ωB97X-D3(BJ) gives the gas-phase silylation Ir(acac)(CO)2 + Si2Cl6 → Ir(SiCl3)(CO)2 + SiCl3OC(CH3)(CHC(CH3)(O)) (acac: acetylacetonate) a reacting Ir-O bond length in reactant 1 of 2.04 angstrom, a Mayer bond order of the reacting Ir-O bond in the first reactant of 0.94, a first reactant's Hirshfeld charge on iridium of 0.09 e, a length of the reacting Si–Si bond in the second reactant of 2.31 angstrom, a Si-Si Mayer bond order (reacting bond, second reactant) of 0.90 and a Hirshfeld atomic charge of Si at the reaction center in reactant 2 of 0.24 e.

ωB97X-D3(BJ) gives the reactant complex of the gas-phase ligand exchange Ir(acac)(cod) + Al(CH3)3 → Ir(CH3)(cod) + Al(acac)(CH3)2 (singlet; acac: acetylacetonate, cod: 1,5-cyclooctadiene) a distance between the Ir and O atoms whose bond is broken in the reaction of 2.09 angstrom, a Mayer bond order of the Ir–O bond broken in the reaction of 0.62, a distance between the Al and C atoms whose bond is broken in the reaction of 1.98 angstrom, a Mayer bond order of the Al–C bond broken in the reaction of 0.99, an Ir–C distance (bond formed in the reaction) of 3.23 angstrom and a Mayer bond order of the Ir–C bond formed in the reaction of 0.11.

ωB97X-D3(BJ) predicts that the gas-phase ligand exchange Ir(hfac)(CO)2 + Si2H6 → IrH(CO)2 + CF3C(O)CHC(CF3)OSiH2SiH3 (hfac: hexafluoroacetylacetonate) has a reacting Ir-O bond length in reactant 1 of 2.05 angstrom, a Mayer bond order of the reacting Ir-O bond in the first reactant of 0.88, a first reactant's Hirshfeld charge on iridium of 0.10 e, a separation between the Si and H atoms of the second reactant's reacting bond of 1.49 angstrom, a Mayer bond index for the Si-H bond that reacts in the second reactant of 0.95 and a Hirshfeld atomic charge of Si at the reaction center in reactant 2 of 0.2 e.